Simulation summary

At the LDA+SOC level, Fe2CoNi [I4/mmm] shows a calculated band gap of 0.00 eV.
According to PBEsol+DMFT, orthorhombic Zr₂CrRh [Cmmm, No. 65] has a calculated band gap of 0.00 eV.
At the HSEsol level, CrMoC2 [P-6m2] shows a calculated band gap of 0.00 eV.
At the DFT-HSE06 level, tetragonal MgAg₂GeTe₄ [I4̄2m, No. 121] shows a calculated band gap of 0.82 eV.
According to EV93, orthorhombic perovskite strontium molybdate(IV) [Imma, No. 74] (under biaxial strain of +1.6% in the (001) plane, other dimensions fixed) has a calculated band gap of 0.00 eV.
According to DFT (LDA), trigonal Mg₄SnSiO₈ [P3m1, No. 156] (+2% [11̄00] uniaxial strain, lateral dimensions fixed) has a calculated band gap of 2.92 eV.
At the HSE03 level, L10 CoPt [P4/mmm] (-0.75% biaxial strain in the (001) plane) shows a calculated band gap of 0.00 eV. As measured, unstrained CoPt (phase not stated) has a band gap of 0 eV (metallic, no gap).
At the HSE12s level, BaSr4La4 [I4/mmm] shows a calculated band gap of 0.00 eV.
According to SCAN, orthorhombic HfZr₂N [Immm, No. 71] has a calculated band gap of 0.00 eV.
According to v2-sregTM, tetragonal Mg₃Y₄Ag [P4/mmm, No. 123] has a calculated band gap of 0.00 eV.
According to DFT-HSE06, monoclinic MgSiAsP [Cc, No. 9] (P1 ordered phase, 67% dissimilar pairs) has a calculated band gap of 1.88 eV.
At the DFT-PBEsol level, SrCu2GeSb2 [P-3m1] (-2% biaxial strain in the (0001) plane) shows a calculated band gap of 0.00 eV.
At the DFT-r2SCAN level, trigonal In₆TeSe₂S₃ [P3m1, No. 156] (-3% axial strain in the [112̄0] direction) shows a calculated band gap of 0.17 eV.
At the DFT-HSE06 level, tetragonal Ta₂Ru₄CoNi [P4/mmm, No. 123] (-2% axial strain in the [001] direction) shows a calculated band gap of 0.00 eV.
At the AM05 level, W3GaC2 [P63/mmc] (at 12 GPa) shows a calculated band gap of 0.00 eV.
According to HSE06+D3, hexagonal GaBN₂ [P6̄m2, No. 187] (at p = 4 GPa) has a calculated band gap of 2.21 eV.
At the DFT-PBEsol level, Ga3B3As4Sb2 [P3m1] (-2.4% biaxial strain in the (0001) plane) shows a calculated band gap of 0.00 eV.
At the DFT-HSE06 level, cubic Ni₂CuSn [Fm3̄m, No. 225] ((111) biaxial strain, ε = -1%) shows a calculated band gap of 0.00 eV.
At the B1WC level, triclinic C₃₆H₃₀N₄ [P1̄, No. 2] shows a calculated band gap of 1.28 eV.
According to DFT-r2SCAN, RbLi2CrO4 [I-42m] (spins alternating (101) planes) has a calculated band gap of 0.61 eV.
According to DFT-HSE06, orthorhombic HfMoZr₂Si₄ [Pmmm, No. 47] (keeping the HfMoW₂Si₄ lattice) has a calculated band gap of 0.00 eV.
At the DFT-HSE06 level, tetragonal WMo₈ [I4/mmm, No. 139] shows a calculated band gap of 0.00 eV.
At the evGW0@PBEsol level, Zn2AlNS2 [Cmc21] shows a calculated band gap of 3.81 eV.
According to DD-r2SCANH, rhombohedral Ba₂LiO₂F [R3̄m, No. 166] has a calculated band gap of 5.76 eV.